Computed values

[PET-OMat-S (machine-learned potential)] Nb3IrNi2 (space group P4/mmm): C44 = 98.55 GPa, ν_H = 0.358, polycrystalline longitudinal elastic wave velocity v_l = 5.110 km s⁻¹, v_t (polycrystal) = 2.401 km s⁻¹, θ_D^el = 325.9 K
[rVV10] BiIn₂S₂Sb (space group Cm): highest phonon frequency at q = 0 for the cell used in the calculation = 254.8 cm^-1, E_mix (ref. InSbS and InBiS, both C2/m) = 0.474 meV per atom
[r²SCAN-L] AsP₂SbSi₂Zn₂ (space group C2): V/N = 21.5 Å³/atom
[PBEsol] Hf₂N₂Se (space group Immm): minimum optical phonon frequency ω_min at the Γ point (imaginary modes negative) = 47.25 cm^-1, orientationally averaged electronic relative permittivity ε_r,∞ = 8.551, average κ_L at 300 K = 9.755 W/m·K, direction-averaged lattice contribution to the thermal conductivity at 300 K with every element isotopically pure = 9.906 W/m·K, direction-averaged n(0) = 2.924
[PBEsol] Cl₆GeLi₂Pb (space group R3): bulk modulus = 19 GPa
[HSE06] Ga3BP4 (space group Pmm2): calculated direct gap E_g,dir = 1.567 eV, reciprocal of the direction-averaged inverse hole effective mass = 0.250 m0
[r2SCAN] B₈NbV (space group C2/m), external pressure of 6 GPa: a-axis lattice constant = 5.766 angstrom, unit cell dimension b = 5.706 angstrom, c = 5.762 angstrom, ρ = 4.604 g/cm^3, average nearest-neighbor distance = 1.869 angstrom, minimum first-shell distance around V = 2.151 angstrom
[PBEsol] La₂Sc (space group C2/c): V/N = 30.8 Å³/atom